DFT results

KMgBO3 (P213) was studied in r2SCAN, where its distance to the next valence band equals 0.00 eV.
Bi2Cu(SeO3)4 (P21/c) was studied in r2SCAN shifted to the HSE06 gap, where its refractive index at long wavelengths equals 1.93, its electronic permittivity equals 3.73, its refractive index at 589 nm equals 1.97, its birefringence at long wavelengths equals 0.043, its birefringence at 589 nm equals 0.047 and its Abbe number equals 36.
Within r2SCAN, IrZn8 (I4/mmm) is found to have a formation energy of -0.09 eV per atom.
BiSc4Te3 (I4/mmm) was studied in r2SCAN+rVV10, where its states at Fermi level with spin-orbit coupling equals 0.62 per eV per atom.
Within r2SCAN+rVV10, Ba4La3YTe8 (R-3m) is found to have a unscreened plasma energy of free electrons of 3.48 eV, a least unscreened plasma energy over polarisations of 3.26 eV, a lowest plasmon of 11.13 eV, a sunlight absorbed by an opaque piece of 67 %, a daylight through a 10 nm film of 87 % and a width of hyperbolic range of 0.00 eV.
CmSiS3 (P21/c) was studied in r2SCAN, where its other spins edge below the valence band top equals 0.10 eV and its other spins edge above the conduction band bottom equals 0.41 eV.
Cu4Au5In (P4/mmm) was studied in r2SCAN, where its states at Fermi level with spin-orbit coupling equals 0.28 per eV per atom.
Within r2SCAN, Mg2RhGeSi (C2/m) is found to have a unscreened plasma energy of free electrons of 4.01 eV, a least unscreened plasma energy over polarisations of 2.96 eV, a lowest plasmon of 16.80 eV, a sunlight absorbed by an opaque piece of 45 %, a daylight through a 10 nm film of 32 % and a width of hyperbolic range of 0.00 eV.
Within r2SCAN+rVV10, KAmBr3 (Cmcm) is found to have an effective density of valence states at 300 K of 6.1e+20 per cm³ and a distance to the next valence band of its spin of 0.00 eV.
Within r2SCAN+rVV10, Cs2CeI4Br2 (C2/m) is found to have a quadrupole coupling size (Br) of 35.5 MHz and a highest NQR line (Br) of 18.1 MHz.
Cu10Al7 (C2/m) was studied in r2SCAN, where its volume equals 13.3 Å³ per atom.
Within r2SCAN+rVV10, manganese disulfide (C2/m) is found to have a field gradient Vzz (Mn) of -0.55 ×10²¹ V/m², a field gradient's asymmetry (Mn) of 0.89, a quadrupole coupling size (Mn) of 4.38 MHz, a highest NQR line (Mn) of 1.18 MHz, a field gradient Vzz (S) of -2.64 ×10²¹ V/m² and a field gradient's asymmetry (S) of 0.05.
Nb2AlC MAX phase (P63/mmc) was studied in r2SCAN, where its elastic constant (C11) equals 327 GPa, its elastic constant (C12) equals 106 GPa, its elastic constant (C13) equals 123 GPa, its elastic constant (C33) equals 311 GPa and its elastic constant (C44) equals 147 GPa.
Within r2SCAN, BaAg (Pnma) is found to have an electrons per atom (filled shells, Ba 5p) of 6.0, a band centre from the Fermi level (filled shells, Ba 5p) of -14.48 eV, an electrons per atom (filled shells, Ag 4d) of 9.9 and a band centre from the Fermi level (filled shells, Ag 4d) of -4.94 eV.
Within r2SCAN, LaAgW2O8 (C2/m) is found to have a nearest neighbours (W–O) of 1.77 Å, a nearest neighbours (Ag–O) of 2.35 Å and a nearest neighbours (La–O) of 2.41 Å.
C13H15NO3 (Cc) was studied in r2SCAN with spin–orbit coupling, where its valence spin splitting equals 0.00 meV and its conduction spin splitting equals 0.00 meV.